First-principles data

## HfZrO4 in Pc, Pt on Hf's site, polar orthorhombic phase, Hf and Zr in alternate (001) planes, charge -1, spin 1/2, about C1 symmetry, nucleus: Pt with 5 O at 2.02 to 2.20 Å, part of the defect and with the most spin
PBEsol on HSE06 geometries results
remark: transition-metal guests' couplings missed their lab check; the orbital term is left out, and may be large
anisotropic ¹⁹⁵Pt hyperfine coupling constant b (A∥ = a + 2b): 235 MHz